## pyrochlore Gd₂Hf₂O₇, bismuth at the hafnium position, substitution level 1/8
PBEsol results
a-axis length: 10.54 Å
average bond length at the dopant site (6 nearest neighbors): 2.220 Å
ΔV_atom/V_atom: 1.755 %

## CrTe₂I [C2/m]
r²SCAN+rVV10 results
remark: doubtful: it includes the strain energy of another functional's geometry
formation energy from the elements: -0.48 eV/atom

## Ba₂LaNbO₆ [C2/m], arsenic at the oxygen position (5-fold site), substitution level 1/24
TASK results
net magnetic moment of the simulation cell (spin only): 0.998 μB
highest spin magnetic moment among all atomic sites: 0.371 μB

## AgCrO₃F [C2/m], sulfur at the oxygen position (1-fold site), substitution level 1/12
DD-RSH-CAM results
calculated widest band gap in the vicinity of the Fermi level: 3.080 eV
calculated highest occupied to lowest unoccupied eigenvalue gap: 3.080 eV

## HfNiGe [Pnma]
r2SCAN results
average DOS within approximately ±0.4 eV of the Fermi level: 0.349 states/eV per atom

## AlN, antimony at the aluminum position, substitution level 1/36
HSE06 results
substitutional energy: 7.26 eV

## Cu2NiSiO5 [C2/m], neutral Ni interstitial, 36-atom cell
r²SCAN+rVV10 results
highest spin magnetic moment among all atomic sites: 1.692 μB

## Ga₄Al₃P₂As₅ [P1], germanium at the phosphorus position (next to 2 Al and 2 Ga), substitution level 1/4
HSE06 results
calculated widest band gap in the vicinity of the Fermi level: 1.712 eV
calculated highest occupied to lowest unoccupied eigenvalue gap: 0.000 eV

## IrPTe [Pbca], (001) surface, 18.3 Å film
HSE06 results
ionization potential: 5.23 eV

## orthorhombic Cu₂GeSe₃ [Imm2]
r2SCAN results
formation energy from the elements: -0.30 eV/atom
experiment: formation enthalpy = -174.5 kJ/mol (298 K, EMF)

## Sc₃RhNi₂ [P4/mmm], (110) surface, 6.6 Å thick
PBEsol results
average DOS within approximately ±0.2 eV of the Fermi level: 0.695 states/eV per atom

## SrCa₃Mg [Pm3̄m], yttrium at the strontium position, substitution level 1/6
r2SCAN results
average DOS within approximately ±0.4 eV of the Fermi level: 1.002 states/eV per atom

## Cs2NiCl5 [I4mm], neutral Cs vacancy, 32-atom cell
PBEsol+DMFT results
maximum PM-phase persistent d-shell moment: 0.918 μB
maximum short-time (τ = 0) d-shell moment: 1.349 μB

## Ta₂VMn₂Co [Cmcm]
r2SCAN results
volume: 13.3 A^3/atom

## G-phase MnAl₁₂, zinc at the manganese position, substitution level 1/4
HSE06 results
substitutional energy: 0.91 eV

## MgCd2ZnO4 [Cm], neutral Zn vacancy (site 1 of 2), 32-atom cell
MN15 results
calculated highest occupied to lowest unoccupied eigenvalue gap: 2.256 eV
net magnetic moment of the simulation cell (spin only): 2 μB
highest spin magnetic moment among all atomic sites: 0.719 μB

## W2P3 [C2/m]
LDA results
calculated band gap E_g: 0.00 eV

## ordered Hf₀.₅Ti₀.₅V₄Si₃ [C2]
HSE06 results
average DOS within approximately ±0.4 eV of the Fermi level: 0.524 states/eV per atom

## SrAgAl₆ [P4/mmm], neutral silver vacancy defect, supercell size: 32 atoms
rSCAN results
average DOS within approximately ±0.4 eV of the Fermi level: 0.276 states/eV per atom

## CuVO₃ [Im3̄]
PBEsol results
formation energy from the elements: -1.73 eV/atom

## La₂Fe₃ [P3̄m1]
PBEsol results
elastic stiffness constant C13: 10.44 GPa
elastic stiffness constant C33: 27.32 GPa
elastic stiffness constant C44: 5.50 GPa
highest spin magnetic moment among all atomic sites: 1.644 μB
polycrystalline Poisson's ratio ν (Hill average): 0.287

## Cs₂PtF₄Br₂ [I4/mmm]
HSE06 results
volume: 25.7 A^3/atom

## LiRaAgAs₂ [I4̄m2], (100) surface, 6.9 Å thick
PBEsol results
calculated band gap E_g: 0.00 eV

## Mg₃Y₃AgZn₂ [P6̄2m], (101̄0) surface, 6.5 Å thick
HSE06 results
calculated band gap E_g: 0.00 eV

## NiAs-type NiPo
PET-MAD-S 1.6 (machine-learned potential) results
B_0: 92 GPa

## Mo₃S₅Te, neutral sulfur vacancy defect (site 4 of 5) in a sheet, supercell size: 27 atoms
HSE06 results
remark: doubtful
electron affinity χ: 4.02 eV

## Ca₂RuCuO₆ [R3]
r2SCAN results
remark: doubtful
volume: 11.3 A^3/atom

## BaAlSnH [P3m1], (112̄0) surface, 4.6 Å thick
vdW-DF-cx results
electron affinity χ: 3.26 eV

## Ag2ZnGeTe4 [I-4], Si substituting for Ge, 1 in 4
r²SCAN+rVV10 results
substitutional energy: -0.10 eV

## AlSb [P4₂/mnm], (101) surface, 11.3 Å thick
HSE06 results
mean distance to the closest neighbouring atom: 2.630 Å
film thickness measured between the outermost atomic centers: 9.598 Å
minimum atomic pair distance r_min: 2.570 Å

## CuC₂NH₂Br [P1̄], two-dimensional structure, 2 ML
HSE06+D3 results
calculated band gap E_g: 2.03 eV

## W₆Ni₇ [R3̄m]
PBEsol results
average DOS within approximately ±0.4 eV of the Fermi level: 1.066 states/eV per atom
Hill shear modulus: 115.8 GPa
VRH-averaged elastic modulus E: 307.4 GPa
elastic stiffness constant C11: 453.9 GPa
elastic stiffness constant C12: 253.1 GPa
elastic stiffness constant C13: 184.4 GPa